{"compound": "Ba₃Au₄ (010)", "space_group": "Immm", "system": "11.7 Å slab", "method": "DFT-r2SCAN", "electron work function [eV]": 2.53}
{"compound": "Sc₂ZrO (101̄0)", "space_group": "P6₃/mmc", "system": "8.2 Å slab", "method": "vdW-DF3-opt1", "electron work function [eV]": 3.15}
{"compound": "YCuBC (100)", "space_group": "P4/nmm", "system": "8.9 Å slab", "method": "r2SCAN+rVV10", "electron work function [eV]": 3.77}
{"compound": "BaZnAlSi₂ (100)", "space_group": "I4̄m2", "system": "4.4 Å slab", "method": "DFT-PBEsol", "electron work function [eV]": 3.37}
{"compound": "Au2Ag3", "system": "(100) film, about 10 Å thick", "method": "DFT-r2SCAN", "electron work function [eV]": 4.72}
{"compound": "RbCuTe₃ (001)", "space_group": "C2/c", "system": "11.5 Å slab", "method": "DFT-PBEsol", "electron work function [eV]": 4.84}
{"compound": "ThSe", "space_group": "Pm-3m", "system": "(110) surface, 5.1 Å film", "method": "DFT-PBEsol", "electron work function [eV]": 2.71}
{"compound": "ScNiSn (100)", "space_group": "Pnma", "system": "6.6 Å slab", "method": "DFT (LDA)", "electron work function [eV]": 4.04}